Calculated properties

r²SCAN on HSE06 geometries predicts that W on Hf's site next to a vacancy of O in monoclinic HfO2 [P21/c] (charge +1, spin 1/2, on the O site with 4 Hf at a mean 2.20 Å, about C1 symmetry, nucleus: W with 6 O at 1.94 to 2.21 Å, part of the defect and with the most spin) has a spin density integrated over the atom's Voronoi cell of 0.809 electrons.

DD-PBE0 on HSE06 geometries predicts that a Fe atom occupying a Si lattice site in 3C-carborundum (3C polytype, charge +1, spin 1/2, about D2d symmetry, nucleus: Fe with 4 C at 1.89 to 1.90 Å, part of the defect and with the most spin) (remark: the ground state is unsure; may be spin-contaminated) has a spin density integrated over the atom's Voronoi cell of 1.339 electrons.

HSE06 gives Y on Zr's site next to a vacancy of O in HfZrO4 [Pc] (polar orthorhombic phase, Hf and Zr in alternate (001) planes, charge +2, spin 1/2, on the O site with 1 Hf and 2 Zr at a mean 2.11 Å, about C1 symmetry, nucleus: Hf with 7 O at 2.05 to 2.22 Å, 2.14 Å from the atom with the most spin) a spin density integrated over the atom's Voronoi cell of -0.020 electrons, an integrated s spin density inside the atomic PAW sphere of -0.001 electrons, a p contribution to the site's PAW-sphere spin magnetisation of -0.001 electrons and an atomic d spin population ρ_d (PAW sphere) of -0.020 electrons.

r²SCAN on HSE06 geometries gives H at an interstitial site next to a Sc atom occupying a Zr lattice site in monoclinic zirconium(IV) oxide [#14] (charge -1, spin 1/2, about C1 symmetry, nucleus: Zr with 7 O at 2.09 to 2.26 Å, 3.35 Å from the atom with the most spin) (remark: this charge is never the stable one) a spin density integrated over the atom's Voronoi cell of 0.132 electrons.

r²SCAN on HSE06 geometries predicts that Ir at an interstitial site in wurtzite gallium mononitride (charge +2, spin 1/2, about Cs symmetry, nucleus: Ir with 3 N at 1.74 to 2.18 Å and 4 Ga at 2.33 to 2.73 Å, part of the defect and with the most spin) (remark: this charge is never the stable one) has a spin density integrated over the atom's Voronoi cell of 0.491 electrons.

r²SCAN on HSE06 geometries gives H at an interstitial site next to a Si antisite on the Hf site in tetragonal HfSiO4 (hafnium(IV) silicate) [#141] (charge +2, spin 1/2, about C1 symmetry, nucleus: Si with 4 O at 1.58 to 1.67 Å, 1.67 Å from the atom with the most spin) a spin density integrated over the atom's Voronoi cell of -0.014 electrons.

HSE06 gives vanadium at an interstitial site in zinc-blende GeSi (an ordered alloy, charge +1, spin 2, about Td symmetry, nucleus: V with 4 Si at 2.51 Å and 6 Ge at 2.80 to 2.82 Å, part of the defect and with the most spin) (remark: the ground state is unsure; a mean over unlike nuclei or directions) a spin density integrated over the atom's Voronoi cell of 2.936 electrons, an integrated s spin density inside the atomic PAW sphere of 0.024 electrons, a p contribution to the site's PAW-sphere spin magnetisation of 0.025 electrons and an atomic d spin population ρ_d (PAW sphere) of 2.653 electrons.

r²SCAN on HSE06 geometries gives Al on Si's site next to Se on Si's site in diamond cubic Si [Fd-3m] (charge 0, spin 1/2, about C3v symmetry, nucleus: Si with 3 Si at 2.34 Å and 1 Se at 2.50 Å, with the most spin, mean of 3 alike) (remark: probably depends on the cell's size) a spin density integrated over the atom's Voronoi cell of 0.122 electrons.

HSE06 predicts that a Si atom occupying a Ga lattice site next to an O atom occupying an As lattice site in ZB gallium monoarsenide (charge +1, spin 1/2, about C1 symmetry, nucleus: Si with 1 O at 1.62 Å and 3 As at 2.38 to 2.48 Å, part of the defect, 3.96 Å from the atom with the most spin) (remark: this charge is never the stable one) has a spin density integrated over the atom's Voronoi cell of 0.011 electrons and a p contribution to the site's PAW-sphere spin magnetisation of 0.004 electrons.

r²SCAN on HSE06 geometries predicts that a F atom occupying an O lattice site next to an Al atom occupying a Si lattice site in tetragonal ZrSiO4 (zirconium(IV) silicate) [#141] (charge -1, spin 1/2, about Cs symmetry, nucleus: O with 1 Si at 1.61 Å and 2 Zr at 2.16 to 2.19 Å, 2.16 Å from the atom with the most spin) has a spin density integrated over the atom's Voronoi cell of 0.037 electrons.

HSE06 gives Al on Si's site next to Hf on Si's site in beta-Si3N4 [P63/m] (charge 0, spin 1/2, about Cs symmetry, nucleus: Hf with 5 N at 1.97 to 2.78 Å, part of the defect, 2.02 Å from the atom with the most spin) a spin density integrated over the atom's Voronoi cell of -0.008 electrons, an integrated s spin density inside the atomic PAW sphere of -0.001 electrons, a p contribution to the site's PAW-sphere spin magnetisation of 0.002 electrons and an atomic d spin population ρ_d (PAW sphere) of -0.013 electrons.

r²SCAN on HSE06 geometries predicts that N on P's site next to Si on Ga's site in zinc-blende GaP [F-43m] (charge 0, spin 1/2, about Cs symmetry, nucleus: Ga with 4 P at 2.35 to 2.41 Å, 4.07 Å from the atom with the most spin, mean of 2 alike) (remark: probably depends on the cell's size) has a spin density integrated over the atom's Voronoi cell of 0.026 electrons.

HSE06 gives a Si atom occupying a La lattice site next to a N atom occupying an O lattice site in A-type lanthanum sesquioxide (charge -1, spin 1/2, on the O site with 4 La at a mean 2.39 Å, about C1 symmetry, nucleus: La with 7 O at 2.32 to 2.74 Å, 6.71 Å from the atom with the most spin) (remark: this charge is never the stable one; the cell is far too small for this state) a spin density integrated over the atom's Voronoi cell of 0.005 electrons, an atomic d spin population ρ_d (PAW sphere) of 0.003 electrons and a f-electron spin density integrated over the atomic PAW sphere of 0.002 electrons.

PBEsol on HSE06 geometries predicts that a Te atom occupying an O lattice site in cubic diindium trioxide (charge +1, spin 1/2, about C1 symmetry, nucleus: Te with 1 O at 2.25 Å and 4 In at 2.55 to 3.06 Å, part of the defect and with the most spin) (remark: this charge is never the stable one) has a spin density integrated over the atom's Voronoi cell of 0.277 electrons.